Simulation summary

| compound | system | functional | remark | binding energy of the reactant to the surface (negative if bound) [eV] |
|---|---|---|---|---|
| α-cristobalite SiO2(101) at a hydroxyl coverage of 4.9 nm⁻² (one OH per silanol Si) | reaction O-Al(iBu)2* + H → O-Al(iBu)* + isobutane (ligand's removal by a hydrogen atom; following O-H* + Al(iBu)3 → O-Al(iBu)2* + isobutane; the grafted Al is bonded to one O and one OH of the surface), 1.63 nm² supercell | r2SCAN+rVV10 | not checked against measurements; no other adsorption site was searched | -0.10 |